crystal & space group & method & calculated band-gap energy [eV] \\
\hline
monoclinic CaScAl$_3$O$_7$ & P2$_1$/c, monoclinic & hybrid DFT (HSE06) & 5.54 \\
monoclinic CuInSi$_2$O$_6$ & C2/c, monoclinic & hybrid DFT (HSE06) & 2.31 \\
monoclinic NiCrO$_3$(SeO$_4$) & P2$_1$, monoclinic & r2SCAN+U & 2.41 \\
triclinic Ni$_3$CrMoO$_8$(SO$_4$) & P-1, triclinic & r2SCAN+D4 & 1.86 \\